Calculated properties

HgGa4As4Se (R3m), under uniaxial strain of +3.6% in the [1-100] direction, other dimensions fixed
functional: DFT-HSE06
computed minimum direct band gap: 0.672 eV
E_strained − E_unstrained: 11.11 meV/atom
stress along the uniaxial loading direction (positive for tension): 4.191 GPa

Ga4Al3PAs6 (R3m)
functional: DFT-HSE06
computed minimum direct band gap: 1.876 eV